DFT results

wurtzite GaN (space group P63mc), neutral Ga vacancy, 36-atom cell; DFT-LDA (remark: doubtful: the moment doesn't fit the electron count, so bands are partly filled on this k-mesh); cell spin magnetic moment: 2.861 μ_B; largest on-site spin moment: 0.233 μ_B